Computed values

Task: estimate the HSE06 on r2SCAN geometries result for an O atom (bonded to 1 In, 1 Ga and 1 Zn; to 2 In and 1 Ga without the defect; 2.46 Å from the defect) at an O vacancy holding one H (charge -1; as H on metal; the missing O was bonded to 2 In, 1 Ga and 1 Zn; nearest metals Ga at 1.8 Å, Zn at 1.9 Å, In at 2.3 Å, In at 3.5 Å and In at 3.6 Å) in amorphous phase of InGaZnO₄ (270 K/ps quench) (remark: such values missed their lab check; a learned potential made the glass; metals trap two of the electrons, and in HSE06 such forms are almost never as stable as charge +1; includes a lasting rearrangement of the glass).
Answer: ¹⁷O QCC (C_Q) 3.94 MHz

Task: estimate the HSE06 on r2SCAN+rVV10 geometries result for polar orthorhombic (Pca21) ZrO2 (stress-free, uniform polarization reversal with the polar and spacer layers swapping roles) (remark: the band's highest image may be no saddle; another path to the same state is lower).
Answer: calculated band gap (at the transition state) 6.21 eV

Q: What does PBEsol ΔSCF on r2SCAN+rVV10 geometries give for a Si atom (in C3H9Si; bonded to 3 C, and to O of the surface) of reacted SiMe3(OMe) (split into C3H9Si (on O) and CH3O (on Hf)) on hydroxylated monoclinic HfO2(-111), with 2.3 terminal OH and 2.3 bridging OH per nm² (coverage 0.76 per nm²) (remark: not checked against measurements; other products may be lower)?
A: The core-level Si 2p3/2 binding-energy shift (relative to Si bonded to O and 3 C in gaseous SiMe3(OMe)) is -0.18 eV.

Q: What does optB88-vdW//rev-vdW-DF2 give for the reaction of adsorbed NH₂ with adsorbed O to form adsorbed NH and adsorbed OH on the Al-terminated (110) facet of Al₃Ta (remark: not checked against measurements)?
A: The reaction energy E_rxn, non-interacting separate adsorbates is 0.42 eV.

Q: What does harmonic transition-state theory on optB88-vdW//rev-vdW-DF2 give for the surface reaction CF₃_ads → CF₂_ads + F_ads on single-crystal Ir(211) (remark: the same calculation in rev-vdW-DF2 missed its lab check on barriers)?
A: The 200 °C forward rate constant, log10(k/s⁻¹) is 12.2, the 300 °C forward rate constant, log10(k/s⁻¹) is 12.3, the 400 °C forward rate constant, log10(k/s⁻¹) is 12.4 and the log10 of the reverse reaction rate per site in s⁻¹ at unit coverages and 300 °C is 5.3.

Q: What does HSE06 on r2SCAN geometries give for an O atom (bonded to 2 Ga and 1 Zn; 2.65 Å from the defect) at interstitial H (charge -1; as a hydroxyl; nearest metals Ga at 2.6 Å, In at 2.6 Å, Ga at 2.6 Å, In at 2.7 Å and Ga at 3.1 Å) in amorphous phase of In-Ga-Zn-O with 2:2:1 cation stoichiometry (remark: such values missed their lab check; a learned potential made the glass; it may ionize in a larger cell; metals trap two of the electrons, and in HSE06 such forms are almost never as stable as charge +1)?
A: The ¹⁷O QCC (C_Q) is 5.36 MHz.

Q: What does r²SCAN give for the stacking fault on (110) in MoSi2 in I4/mmm (with a shift of 1/4[1-11], under 2% tensile biaxial strain in the plane) (remark: rough)?
A: The dilatation normal to the fault plane is -0.11 Å.

Task: estimate the r2SCAN+rVV10 result for Hf₀.₅Zr₀.₅O₂:(La,W) in the polar Pca2₁ phase, on 12.5% and 6.25% of cation sites respectively (zero pressure, one Hf₁₃Zr₁₃La₄W₂O₆₄ SQS) (remark: not checked against measurements).
Answer: BH 179 GPa and Hill shear modulus, GH 83 GPa

Q: What does r2SCAN with HSE06 band edges + a hydrogenic model with r2SCAN's band mass give for interstitial Na in bixbyite In2O3 in Ia-3 (in the growth that favours it most, with chemical potentials relative to the elements of -1.35 eV for Na) (remark: a lower state may be missing; not checked against measurements)?
A: The defect formation energy of the 0 charge state for EF at the valence band edge is 1.63 eV.

Task: estimate the PBE0-D3(BJ)/SMD//B3LYP-D4 result for HF attack on a Ge(GeH₃)(SiH₃)(OH)-SiH₃ cluster representing SiGe with Ge–Si bond rupture in aqueous medium (3 additional explicit water molecules, 1 M etchant, direct pathway without adduct formation) (remark: this method missed its lab check).
Answer: Gibbs energy change ΔG for forming the prereaction complex from the separated reactants at 25 °C 12.8 kJ/mol, Gibbs energy at 25 °C of the activated complex (formation of Ge–F, rupture of Ge–Si, 2 hydrogen transfers) taking the separated reactants as zero 152.6 kJ/mol and Gibbs free energy change from the separated reactants to the product complex at 25 °C 8.5 kJ/mol

Q: What does PBEsol + Landauer transport give for the fcc Rh Σ3(111)[1-10] symmetric tilt GB (coherent twin) with F solute (dopant on Rh site, 5.33 dopant atoms/nm²) (remark: the same calculation in r2SCAN missed its lab check on pure metals' clean boundaries; may not be converged)?
A: The segregation-induced change in GB specific resistance is 0.419 fΩ m², the resistance-area product is 0.497 fΩ m², the ⟨R⟩, average electron reflection probability is 52.2 % and the area-normalized Landauer conductance is 1.050 ×10¹⁵ S/m².

Q: What does DD-r2SCAN give for a V_Ge center in quartz-type GeO₂ (most stable configuration of each charge state) (remark: depends on the cell's size; not checked against measurements)?
A: The lowest principal value of the defect elastic dipole, q = -2, Fermi energy at the valence-band maximum (expansion positive) is -23.4 eV, the median eigenvalue of Pij for q = -2 and EF = Ev (positive = lattice expansion) is -2.7 eV and the largest principal value of the elastic dipole tensor in charge state -2 with the Fermi level at the VBM (positive for lattice expansion) is 2.4 eV.

Task: estimate the HSE06 (partly with r2SCAN force constants) + T-matrix result for Nb on Si's site in β-Si3N4 in P63/m (charge +1) (remark: not checked against measurements; the defect's scattering is probably a little low; a weak resonance can come from the cell's size; this method makes the pure crystal's conductivity far too high).
Answer: phonon frequency at the scattering resonance 4.5 THz

Task: estimate the r²SCAN result for an O atom (of a hydroxyl; neighbours In at 2.15 Å (which has 6 O), In at 2.24 Å (5 O), In at 2.36 Å (6 O); H at 1.065 Å; 1.06 Å from the defect) at interstitial H (charge +1; as a hydroxyl; nearest metals In at 2.6 Å, In at 2.6 Å, In at 2.7 Å, In at 2.8 Å and In at 2.8 Å) in amorphous ternary oxide containing indium and zinc in a mole ratio of 1 to 1 (remark: not checked against measurements; a learned potential made the glass; includes a lasting rearrangement of the glass; without the cell's charged background, about 0.2 eV higher per unit of positive charge; with the core hole its sign may differ).
Answer: initial-state chemical shift of the O 1s binding energy from its mean in the defect-free film 0.76 eV and ΔEB(O 1s, initial state) with respect to the same site in the defect-free cell 0.42 eV

Task: estimate the r2SCAN-D4//ωB97X-D3(BJ) result for gaseous Ir(OAc) (name: (acetato)iridium) (remark: not checked against measurements; a ground state's spin is unsure).
Answer: adiabatic ionization energy 7.63 eV, vertical EA 1.36 eV, adiabatic electron affinity (AEA) for forming the rearranged anion 1.89 eV and VDE of the rearranged anion 2.21 eV

Task: estimate the r2SCAN ΔSCF on r2SCAN+rVV10 geometries result for a Br atom (bonded to Zr; accepting 2 H bonds from O; one of 4 alike) of intact adsorbed ZrBr4 on hydroxylated α-Al₂O₃ (0001) facet with bridge-bonded OH at a surface concentration of 15.3/nm² (adsorbate coverage of 0.73 per nm²) (remark: its lab check passed, but had no case like this).
Answer: EB(Br 3d5/2) (adsorbate-free surface E_vac = 0, calibrated to one experimental line) 72.37 eV